Compound  Symmetry  System  Theory  Remark  Result
C (carbon)  Fd-3m, No. 227  Si–vacancy complex (SiC–VC), charge -1, spin 1/2, about C2h symmetry, nucleus: C with 4 C at 1.52 to 1.56 Å, 1.52 Å from the atom with the most spin, mean of 4 alike  HSE06  -  A_iso(¹³C) -5.18 MHz; b(¹³C) (where A∥ = a + 2b) 1.95 MHz; Voronoi atomic spin population ρ 0.008 electrons; s-orbital spin population in the atom's PAW sphere -0.001 electrons; integrated p spin density inside the atomic PAW sphere 0.005 electrons
4H-silicon carbide  P63mc, No. 186  S–Ti complex (SC–TiSi), 4H polytype, charge +1, spin 1/2, on the quasi-cubic site of C and the quasi-cubic site of Si, about Cs symmetry, nucleus: C with 4 Si at 1.87 to 1.89 Å, 4.05 Å from the atom with the most spin, mean of 2 alike  r2SCAN on HSE06 geometries  not fully relaxed; in a test radical the isotropic part was over 25% off the all-electron value  A_iso(¹³C) 17.1 MHz; b(¹³C) (where A∥ = a + 2b) 1.01 MHz